First-principles data

At the PBE level, Pb3ZrTi2O9 in P4mm (remark: without LO-TO splitting) shows a top optical phonon of 857 cm-1.